[DFT (r2SCAN)] Pb3 S3 Se1 Sn1 (R3m): m_h* (harmonic average over directions) = 0.114 m_0
[DFT (r2SCAN)] Al1 As4 Ga4 N1 (P1): m_h* (harmonic average over directions) = 0.188 m_0, highest zone-center phonon frequency of the computed cell = 615.5 cm⁻¹, alloy formation enthalpy from the I-4 parent compounds Ga4AlN5 and Ga4AlAs5 = 95.08 meV/atom
[rVV10] Br6 Na2 Th1 (P-31m): m_h* (harmonic average over directions) = 1.071 m_0, G_H = 6.39 GPa, E_Hill = 16.56 GPa, elastic stiffness constant C11 = 26.61 GPa, elastic stiffness constant C12 = 9.72 GPa
[DFT-LDA] ordered Ga0.5Al0.5N (R3m): m_h* (harmonic average over directions) = 0.590 m_0
[r²SCAN+D3(BJ)] As1 I1 Zn2 (I-42d): m_h* (harmonic average over directions) = 0.304 m_0, highest zone-center phonon frequency of the computed cell = 300.7 cm⁻¹
[r²SCAN+D3(BJ)] Ca1 K2 O4 Sn1 (P2/m) (remark: doubtful): m_h* (harmonic average over directions) = 1.374 m_0
[TASK] Rb2NaRhI2Br4 (C2/m) (remark: doubtful): m_h* (harmonic average over directions) = 3.584 m_0
[hybrid DFT (HSE06)] H2 Rb1 Sn1 (C2) (remark: doubtful): m_h* (harmonic average over directions) = 1.345 m_0
[DFT (r2SCAN)] Al1 Ge1 P1 (R3m): m_h* (harmonic average over directions) = 0.191 m_0
[DFT (r2SCAN)] Sn3NO4F3 (R3) (remark: doubtful): m_h* (harmonic average over directions) = 3.538 m_0
[DFT (PBEsol)] Ca3MgSe4 (Imm2): m_h* (harmonic average over directions) = 0.381 m_0, G_H = 11.54 GPa, E_Hill = 31.69 GPa, highest zone-center phonon frequency of the computed cell = 260.2 cm⁻¹, Voigt-Reuss-Hill Poisson ratio ν_VRH = 0.374, longitudinal sound speed in the polycrystalline material = 4.189 km/s
[r²SCAN+rVV10] InBNAs (Amm2): m_h* (harmonic average over directions) = 0.247 m_0
[DFT (r2SCAN)] ordered AuSeI0.25Br0.75 (P1) (remark: doubtful): m_h* (harmonic average over directions) = 1.351 m_0
[TASK] Na2AsPS4 (P1): m_h* (harmonic average over directions) = 1.338 m_0
[DFT (r2SCAN)] TlAlPAs (R3m): m_h* (harmonic average over directions) = 0.112 m_0
[vdW-DF3-opt1] ordered Hf0.5Zr0.5SnS4 (Cm): m_h* (harmonic average over directions) = 0.814 m_0, alloy formation enthalpy from the P3m1 parent compounds ZrSnS4 and HfSnS4 = 0.205 meV/atom
[PBEsol+D3(BJ)+SOC] lithium indium sulfide (LiInS2) (R3m): m_h* (harmonic average over directions) = 0.707 m_0
[DFT (PBEsol)] Ca1 F1 I1 (P4/nmm) (remark: doubtful): m_h* (harmonic average over directions) = 0.809 m_0
[GLLB-SC] ordered Mg0.25Hg0.25Zn0.5S (P-4m2): m_h* (harmonic average over directions) = 0.523 m_0
[DFT (PBEsol)] Ga1 O3 Sc1 (C2/m) (remark: doubtful): m_h* (harmonic average over directions) = 2.864 m_0
[mBJ] Al1 B2 N2 P1 (I-4m2): m_h* (harmonic average over directions) = 0.489 m_0
[WC] Be4 O1 Se3 (P-43m): m_h* (harmonic average over directions) = 0.466 m_0
[DFT (PBEsol)] Cd1 Hf1 N2 (R-3m) (remark: doubtful): m_h* (harmonic average over directions) = 0.588 m_0
[DFT (PBEsol)] SrGeN2 (I-42d): m_h* (harmonic average over directions) = 0.865 m_0, G_H = 57.79 GPa, E_Hill = 148.6 GPa, elastic stiffness constant C11 = 270.4 GPa, elastic stiffness constant C12 = 74.85 GPa